First-principles data

We ran r2SCAN+rVV10 on NaZn₃GaSe₅ [P2₁2₁2₁] and found that its shear modulus is 27 GPa and its Young's modulus is 68 GPa.
When SrSb(HTeO₆)(OH)F [P2₁/c] is calculated with r2SCAN, the shear modulus is 27 GPa and the Young's modulus is 70 GPa.
When NaBi₄S₇ [P3̄m1] is calculated with r2SCAN+rVV10, the shear modulus is 18 GPa and the Young's modulus is 46 GPa.
We ran r2SCAN on Sc4ON3 [Pm-3m] and found that its shear modulus is 164 GPa and its Young's modulus is 391 GPa.
When Li₃NbS₄ [I4̄2m] is calculated with r2SCAN+rVV10, the shear modulus is 12 GPa and the Young's modulus is 33 GPa.
We ran r2SCAN on B7AsO12 [P213] and found that its shear modulus is 3 GPa and its Young's modulus is 9 GPa.
When Hf₅ZrN₅ [C2/m] is calculated with r2SCAN, the shear modulus is 142 GPa and the Young's modulus is 358 GPa.
When NiNb₇V₇AsO₃₂ [P1] is calculated with r2SCAN+U, the shear modulus is 105 GPa and the Young's modulus is 272 GPa.
When CaHgSn₂P₂ [P3̄m1] is calculated with r2SCAN, the shear modulus is 18 GPa and the Young's modulus is 44 GPa.
We ran r2SCAN on Sc3Ag2Zn2 [I4/mmm] and found that its shear modulus is 44 GPa and its Young's modulus is 113 GPa.
We ran r2SCAN+rVV10 on CaSc₇In₈Te₁₆ [C2/m] and found that its shear modulus is 23 GPa and its Young's modulus is 59 GPa.
When Pt₂AuAl [P4/mmm] is calculated with r2SCAN, the shear modulus is 55 GPa and the Young's modulus is 152 GPa.
When Cs3Ca2Cl7 [I4/mmm] is calculated with r2SCAN+rVV10, the shear modulus is 11 GPa and the Young's modulus is 28 GPa.
When NiTiN₂ [I4̄2d] is calculated with r2SCAN, the shear modulus is 53 GPa and the Young's modulus is 146 GPa.
We ran r2SCAN+rVV10 on ZnSnF₆ (zinc hexafluorostannate) [Fm3̄m] and found that its shear modulus is 35 GPa and its Young's modulus is 94 GPa.
When CdZnBe3S5 [P21] is calculated with r2SCAN+rVV10, the shear modulus is 45 GPa and the Young's modulus is 115 GPa.